DFT (PBEsol) run on Pca2₁ Hf₀.₅Zr₀.₅O₂ with 3.12% Ba on cation sites, compensated by vacancies on 1.56% of O sites, (111) film at +3% biaxial strain, one quasi-random Zr16Hf15BaO63 cell, single domain, axis 1 the long one and 3 along the polarization as counted from fluorite (remark: not checked against measurements) finished: elastic stiffness C11 = 210 GPa, elastic stiffness C22 = 321 GPa, elastic stiffness C33 = 325 GPa, elastic stiffness C23 = 91 GPa, elastic stiffness C13 = 47 GPa, elastic stiffness C12 = 67 GPa
rev-vdW-DF2 run on the reaction CHC(CF3)O* + O* → CC(CF3)O* + OH* on Ir(111) (remark: this method missed its lab check) finished: transition-state energy relative to the separately adsorbed reactants = 1.51 eV
r2SCAN+rVV10 run on cluster of 3 gold atoms on a (0001)-oriented 4H-SiC substrate passivated with one H per uppermost Si atom, lowest form found, including any reaction with the surface (remark: this method missed its lab check; it reacts with the surface, and a lower structure may well be missing) finished: −E_form per atom of the adsorbed cluster, relative to isolated adatoms (positive = stable) = 1.01 eV, per-atom energy with the bulk metal as zero = 1.53 eV, Eb = (E_slab + n E_atom − E_cluster/slab)/n = 2.29 eV
rev-vdW-DF2 run on TiHCl₃* on Al-terminated Al₃Ti(110) finished: net charge of the adsorbed species by Bader analysis = -1.71 e, adsorption-induced work function shift Δφ for a surface area of 1.4 nm² per adsorbate = 0.30 eV, highest-frequency harmonic mode of the adsorbate = 1325 cm-1
r2SCAN meta-GGA run on non-crystalline InGaZnO₄ formed by cooling at 270 kelvin per picosecond, In atom (bonded to 6 O; 3.28 Å from the defect) at an O vacancy holding two H (charge +2; as one H on metal and a hydroxyl; the missing O was bonded to 1 In, 1 Ga and 2 Zn; nearest metals Ga at 1.8 Å, Zn at 2.1 Å, In at 2.3 Å, Zn at 2.5 Å and Zn at 3.3 Å) (remark: such values missed their lab check, which had only other elements; a learned potential made the glass) finished: QCC C_Q for In-115 = -149 MHz, quadrupolar asymmetry parameter ηQ = 0.37
RPBE run on three-coordinated Ge defect (2 × Ge, 1 × O neighbors) near the interface of Ge(001) with GeO₂, 0.9 Å into the Ge from interface 1, total charge 0, reaction: Ge-H + H′2 → Ge-H′ + HH′ (remark: one path at one site in one model; an end point may not be fully relaxed; not checked against measurements) finished: E_rel of the initial state (ref. charge-neutral passivated site alone and free H₂) = 0.77 eV
r2SCAN+rVV10 run on perovskite BaTiO3 with 1 Sn for Ti in 8 formula units, stress-free, space group R3m (remark: not checked against measurements) finished: maximum atomic displacement of O relative to its ideal position = 0.08 angstrom
ωB97M-V with measured sublimation enthalpies run on the reaction Rh(CH2CHCH2)3(g) + 3/2 CH3OH(g) → Rh(s) + 3/2 HCHO(g) + 9/2 C2H2(g) + 9/2 H2(g) (remark: this method missed its lab check) finished: 298 K reaction enthalpy = 9.56 eV
B2GP-PLYP-D3(BJ)//ωB97X-D3(BJ) run on reaction Mo(CF₃)Cl₅(g) + e⁻ → MoCl₅(g) + CF₃⁺(g) + 2e⁻ (remark: not checked against measurements) finished: reaction threshold energy from thermochemistry at 0 K = 9.67 eV
scalar-relativistic Hartree-Fock run on isolated Zn⁰–Kr⁰ atom pair, lowest electronic state found, head-on collision, by centre-of-mass energy (remark: not checked against measurements) finished: internuclear separation at closest approach for E = 1 eV = 2.587 angstrom, internuclear separation at closest approach for E = 3 eV = 2.104 angstrom, internuclear separation at closest approach for E = 10 eV = 1.676 angstrom, internuclear separation at closest approach for E = 30 eV = 1.355 angstrom, internuclear separation at closest approach for E = 100 eV = 1.044 angstrom, internuclear separation at closest approach for E = 300 eV = 0.811 angstrom
ωB97M-V//ωB97X-D3(BJ) run on gas-phase dissociation TeH(iPr)⁺ → TeH + iPr⁺ (remark: not checked against measurements) finished: dissociation energy (T = 0 K) = 1.16 eV
r2SCAN meta-GGA run on random substitutional bcc Mo₀.₅Nb₀.₅ alloy at the midpoint of the (110) GSFE curve for slip vector 1/2[11̄1], without segregation (remark: not checked against measurements) finished: γ-surface energy = 1279 mJ/m²